r2SCAN run on interstitial Sn in a-Si:H with 10 at.% H, q = +2, average of the lowest-energy sites of the cells (remark: this method missed its lab check; a learned potential made the glass) finished: first-neighbour distance of the Sn atom = 2.61 Å
PBEsol run on Au (Fm-3m), tin replacing gold at the 60-degree (1/2)⟨110⟩ dislocation, b = 1/2⟨110⟩, line direction ⟨110⟩, slip plane (111), defect spacing of 8.7 Å along the line finished: nearest-neighbor distance of Sn in the bulk = 2.90 Å, net charge on the tin atom from Löwdin population analysis, in the bulk = -0.70 e